V_O–S complex near the a-Al2O3/a-In3GaZn2O8 interface, 0.4 Å from interface 1 on the amorphous In3GaZn2O8 side
functional: TASK
remark: one site in one model; a metastable level in HSE06; the glass itself may hold the carrier; the same calculation in HSE06 missed its lab check
ε(+1/0) − E_VBM, a-In3GaZn2O8: 0.41 eV